Computed values

| formula | space group | theory | V/N [Å3/atom] |
|---|---|---|---|
| MgCd2S3 | I-4m2 | DFT (r2SCAN) | 24 |